Calculated properties

HSE06 run on inverse Heusler Fe2CoAl, (110) face, 8.0 Å thick film finished: calculated Eg = 0.00 eV
r²SCAN+D3(BJ)-ATM run on Hg1 S2 Se1 Zn2 (space group P3m1, No. 156), Ag-on-Hg substitution, 1/4 substitution (remark: doubtful: the moment doesn't fit the electron count, so bands are partly filled on this k-mesh) finished: net spin magnetic moment per cell = 0.556 μ_B, highest spin moment of any atom = 0.089 μ_B
HSE06 run on ordered Na0.75Li0.25I (space group Cmmm, No. 65), neutral Li vacancy, simulation box of 32 atoms finished: calculated largest gap near EF = 4.775 eV, calculated E_gap (HOMO-LUMO) = 0.000 eV
PBEsol run on Cr2 Rh3 Zn1 (space group P4/mmm, No. 123), (110) face, 8.5 Å thick film finished: mean distance to the closest neighbouring atom = 2.512 Å, vertical distance between the film's topmost and bottommost nuclei = 6.808 Å, minimum nearest-neighbour distance = 2.462 Å
r²SCAN+rVV10 run on Cs2Pb2STe2 (space group C2/m), neutral Cs vacancy, 28-atom cell, from the pure elements (remark: doubtful: it relaxed to a cell whose proportions differ from the given one's by over 8%) finished: defect formation energy = 2.60 eV
r2SCAN run on Al1 Fe1 Ge1 (space group P4/nmm, No. 129), (001) face, 5.5 Å thick film finished: calculated Eg = 0.00 eV
HSE06 run on C1 Hf2 N2 Nb1 (space group I4mm, No. 107), (110) face, 6.7 Å thick film finished: near-Fermi-level density of states (DOS, window half-width ≈ 0.2 eV) = 0.197 states/eV per atom
r²SCAN+SOC run on Pd3Al (space group I4/mcm), neutral C interstitial, 32-atom cell, Al-rich (remark: doubtful: it includes the strain energy of another functional's geometry) finished: defect formation energy = 1.17 eV
PBEsol run on ordered NbAs0.5P0.5 (space group C2, No. 5) finished: calculated E_gap (HOMO-LUMO) = 0.000 eV
r2SCAN run on Al1 In1 N6 Sc4 (space group P3m1, No. 156), Hg-on-In substitution, 1/4 substitution (remark: doubtful) finished: net spin magnetic moment per cell = 0.334 μ_B, highest spin moment of any atom = 0.040 μ_B
PBEsol run on Ga1 O4 Ta1 (space group I41md, No. 109), neutral Ta-on-Ga antisite, 48-atom supercell, referenced to the pure elements finished: defect formation energy = -1.54 eV
PBEsol run on Hf3 Si1 (space group I4/mmm, No. 139) finished: calculated Eg = 0.00 eV
r²SCAN+SOC run on Ni4AuAl3 (space group P4/mmm), In substituting for Al (site 1 of 3), 1 in 12 finished: near-Fermi-level density of states (DOS, window half-width ≈ 0.4 eV) = 0.476 states/eV per atom
HSE06+D3(BJ) run on Pd1 Pt2 Se5 Te1 (space group Cm, No. 8) finished: V/N = 19.7 A^3/atom
PBEsol run on Nb2Mo (space group I4/mmm) finished: softest optical mode frequency at q = 0 (negative if unstable) = 189.3 cm⁻¹
HSE06 run on Ga2 In1 La4 (space group R-3m, No. 166), Mg-on-In substitution, 1/4 substitution finished: energy of substitution = 0.58 eV
vdW-DF3-opt2 run on HgZn2SSe2 (space group Imm2), I substituting for Se (next to 2 Hg and 2 Zn), 1 in 10 finished: calculated largest gap near EF = 0.250 eV, calculated E_gap (HOMO-LUMO) = 0.000 eV
PBEsol run on CaRhAsF (space group P4/nmm), neutral Ca vacancy, 32-atom cell finished: near-Fermi-level density of states (DOS, window half-width ≈ 0.4 eV) = 0.345 states/eV per atom
MACE-MPA-0 (machine-learned potential) run on In1 La1 Mg1 Zn1 (space group F-43m, No. 216) finished: softest optical mode frequency at q = 0 (negative if unstable) = 93.38 cm⁻¹
PBEsol run on Ir1 Sc1 Ti1 (space group P-62m, No. 189), (10-10) face, 3.8 Å thick film finished: γ_surf = 2.07 J m⁻²
r²SCAN+D4 run on H1 I1 Na2 S1 (space group P-1, No. 2), Bi-on-S substitution, 1/6 substitution finished: net spin magnetic moment per cell = 1 μ_B
HSE06 run on Co1 Ge2 Hf3 (space group Pnma, No. 62), (001) face, 10.3 Å thick film finished: calculated Eg = 0.00 eV
r2SCAN run on CsRbPtC2 (space group P3m1), neutral Cs vacancy, 30-atom cell finished: net spin magnetic moment per cell = 1 μ_B, highest spin moment of any atom = 0.094 μ_B
r²SCAN+SOC run on Ba2 Bi1 Ca2 O1 P1 (space group I4mm, No. 107), K-on-Ba substitution (6-fold site), 1/10 substitution (remark: doubtful: it includes the strain energy of another functional's geometry) finished: energy of substitution = 1.50 eV
r2SCAN run on Ag1 Cu3 Ti4 Zr4 (space group I4mm, No. 107) (remark: doubtful: the cell and its end members may not have kept one structure) finished: energy of mixing ΔE_mix (reference states: ZrTiAg and ZrTiCu, both in space group P4/nmm) = 11.19 meV per atom
vdW-DF-cx run on Cl1 H1 Lu1 (space group R-3m, No. 166) finished: calculated Eg = 0.00 eV
BEEF-vdW run on Al1 In5 Mn6 Zr1 (space group P-6m2, No. 187) finished: near-Fermi-level density of states (DOS, window half-width ≈ 0.4 eV) = 0.996 states/eV per atom, electron spin polarization in an energy window around EF = -38.88 %, highest spin moment of any atom = 3.036 μ_B
LDA run on Ga6 Sc1 Y2 (space group P6/mmm, No. 191), (10-10) face, 19.0 Å thick film finished: workfunction = 4.39 eV
r²SCAN+D4 run on ordered In0.375Ga0.625P (space group Fmm2, No. 42) finished: calculated largest gap near EF = 1.639 eV, calculated E_gap (HOMO-LUMO) = 1.639 eV
r2SCAN run on Ge2 Nb1 O8 Y1 (space group I-4m2, No. 119), Bi-on-Ge substitution (site 1 of 2), 1/6 substitution finished: cell parameter a = 6.815 Å, c lattice constant = 6.425 Å, avg. dopant–NN distance (4 neighbors) = 2.042 Å, change in average atomic volume = 4.210 %
r2SCAN run on ordered In0.6Al0.4P (space group C2/m, No. 12), (100) face, 16.2 Å thick film finished: γ_surf = 0.77 J m⁻²
HSE06 run on ordered InP0.8As0.2 (space group R-3m, No. 166) (remark: doubtful: it includes the strain energy of another functional's geometry) finished: formation energy = -0.03 eV per atom